DFT results

compound; space group; system; method; result
FrAuS; Cmcm; -; HISS; computed energy band gap 2.92 eV
LuMoO4Br; P-1; -0.8% uniaxial strain along [001]; hybrid DFT (HSE06); computed energy band gap 3.07 eV
β-Be₃N₂; -; -; DFT (LDA); low-frequency dielectric constant 19.1
CsK3H4O4; P1; -; DFT (r2SCAN); low-frequency dielectric constant 9.7
Mg2 N2 Zn1; I4/mmm; pressurized to 4 GPa; LC-ωPBE; computed energy band gap 6.11 eV
O6 S1 Sr1 Zr1; P312; shear strain of +2.4% between the [112̄0] and [0001] directions; DFT-PBEsol; computed energy band gap 2.31 eV
C2 Cu1 Sn1 Zr4; P6̄m2; -; r2SCAN+D3(BJ)+SOC; formation energy per atom -0.71 eV/atom
ScTi3Ag4; I4mm; -; MACE-MPA-0 (machine-learned potential); "c44 73.47 GPa; Poisson's ratio (Voigt–Reuss–Hill average) 0.328; polycrystalline longitudinal sound velocity 4.766 km/s; isotropic aggregate VS 2.409 km/s; Debye temperature from elastic constants 307.4 K"
Se1 Zr2; P6₃/mmc; +0.5% equibiaxial strain in (112̄0); TPSS; D(E) averaged from about 0.2 eV below to about 0.2 eV above EF 0.534 states/eV per atom
C3 Ge1 Mo1 Ti1; P3m1; +1.6% equibiaxial strain in (0001); PET-MAD-S 1.6 (machine-learned potential); volume per atom 12.8 Å³/atom
Co1 La1 Pd1 Ti2; I4mm; -; MACE-MPA-0 (machine-learned potential); bulk modulus B0 90 GPa
In1 N6 Sc1 W2; Pm; -; HSEsol; lowest zone-center optical phonon frequency (negative if imaginary) 56.84 cm^-1